Simulation summary

W_2 cluster on OH/H-terminated Si(100)-(2×1) (one OH and one H per dimer, all OH on the same side of the dimer row), most stable structure found, including reactions with the surface; DFT (PBEsol) (remark: the same calculation in r2SCAN+rVV10 missed its lab check; an atom lies within the surface; the lowest form lies wholly beneath the top layer; it reacts with the surface, and a lower structure may well be missing); E<sub>form</sub> per atom (vs. bulk metal): 2.53 eV; per-atom atomization energy of the supported cluster, to free atoms and the bare surface: 6.61 eV
Co_2 on O-terminated TiN(111) (O filling the next N layer's sites, H on 1/3 of the O), lowest-energy isomer identified, without surface reaction; r2SCAN+rVV10 (remark: this method missed its lab check; rests on an intact structure that is metastable against reacting with the surface; an idealized termination; the reference is hcp Co, though this method puts fcc lower); E<sub>form</sub> per atom (vs. bulk metal): 2.73 eV
2-atom Ru cluster on the clean TiSi<sub>2</sub> (C54) (001) surface, most stable structure found, including reactions with the surface; r2SCAN+rVV10 (remark: this method missed its lab check; it reacts with the surface, and a lower structure may well be missing; the thin slab distorts; the surface is metastable, as it has a lower form); E<sub>form</sub> per atom (vs. bulk metal): -1.44 eV; per-atom atomization energy of the supported cluster, to free atoms and the bare surface: 8.11 eV
a 5-atom Co cluster on bare monoclinic WO3(001), lowest form found, unreacted with the surface; DFT (PBEsol) (remark: the same calculation in r2SCAN+rVV10 missed its lab check); E<sub>form</sub> per atom (vs. bulk metal): 1.42 eV; per-atom atomization energy of the supported cluster, to free atoms and the bare surface: 4.40 eV; dissociation energy into adsorbed 3-atom and 2-atom clusters: 0.74 eV
5-atom niobium cluster supported on bare β-Si<sub>3</sub>N<sub>4</sub>(0001), lowest-energy isomer identified, without surface reaction; rev-vdW-DF2 (remark: the same calculation in r2SCAN+rVV10 missed its lab check; an atom lies within the surface; a cluster reacted with the surface in this method; the surface is metastable, as it has a lower form; the flat form isn't level); E<sub>form</sub> per atom (vs. bulk metal): 0.27 eV
cluster of 4 Zn atoms on α-cristobalite SiO<sub>2</sub>(101) terminated by 2.4 OSi(CH3)3 and 2.4 OH groups per square nanometer, lowest-energy isomer identified, without surface reaction; DFT (PBEsol) (remark: the same calculation in r2SCAN+rVV10 missed its lab check); E<sub>form</sub> per atom (vs. bulk metal): 1.17 eV; per-atom atomization energy of the supported cluster, to free atoms and the bare surface: 0.41 eV; dissociation energy into adsorbed 2-atom and 2-atom clusters: 1.06 eV
a 3-atom Re cluster on bare GaN(10-10), lowest form found, unreacted with the surface; rev-vdW-DF2 (remark: the same calculation in r2SCAN+rVV10 missed its lab check); E<sub>form</sub> per atom (vs. bulk metal): 3.13 eV; per-atom atomization energy of the supported cluster, to free atoms and the bare surface: 4.96 eV
a 4-atom Co cluster on bare α-MoO3(010), lowest form found, unreacted with the surface; rev-vdW-DF2 (remark: the same calculation in r2SCAN+rVV10 missed its lab check; may include a change of the surface itself; an atom lies within the surface; the flat form isn't level); E<sub>form</sub> per atom (vs. bulk metal): 1.16 eV; per-atom atomization energy of the supported cluster, to free atoms and the bare surface: 4.01 eV; dissociation energy into adsorbed 2-atom and 2-atom clusters: -0.06 eV
Ti_6 adsorbed on pristine rutile TiO<sub>2</sub>(110), lowest-energy isomer identified, without surface reaction; r2SCAN+rVV10 (remark: this method missed its lab check; a larger cell may hold a lower, longer shape; rests on an intact structure that is metastable against reacting with the surface; depends on the slab's thickness); E<sub>form</sub> per atom (vs. bulk metal): 0.25 eV; per-atom atomization energy of the supported cluster, to free atoms and the bare surface: 4.63 eV; dissociation energy into adsorbed 4-atom and 2-atom clusters: -2.08 eV; dissociation energy into adsorbed 3-atom and 3-atom clusters: -1.51 eV
6-atom magnesium nucleus on the clean InP(110) surface, lowest-energy isomer identified, without surface reaction; rev-vdW-DF2 (remark: the same calculation in r2SCAN+rVV10 missed its lab check; a larger cell may hold a lower, longer shape; the flat form isn't level); E<sub>form</sub> per atom (vs. bulk metal): -0.07 eV; per-atom atomization energy of the supported cluster, to free atoms and the bare surface: 1.44 eV; dissociation energy into adsorbed 3-atom and 3-atom clusters: -0.13 eV